| Compound | Case | Functional | Remark | Result |
|---|---|---|---|---|
| missing N atom near the interface of an Al₂O₃ film on Al₀.₂₅Ga₀.₇₅N(0001) | 4.0 Å into the Al₀.₂₅Ga₀.₇₅N from its (0001) gallium-face interface with Al₂O₃ (interface 1) | TASK | one site in one model; one charge is only metastable; the same calculation in HSE06 missed its lab check | transition level above valence band of Al0.25Ga0.75N (+2/+1) -0.06 eV |
| reaction Ni(tmeda)Cl2* → NiCl2* + tmeda* on Ni/Si-terminated NiSi(111) precovered with 2.6 Si per nm² | 1.54 nm² cell, tmeda: tetramethylethylenediamine | rev-vdW-DF2 | the saddle has no imaginary mode on a rigid slab; the surface itself rearranges; DFT didn't follow the whole path; further bonds break past the saddle | Ni-N distance in the transition state (breaking bond) 2.84 Å; net Bader charge on the adsorbate in the transition state -0.96 e; zero-point correction to the forward barrier -0.03 eV |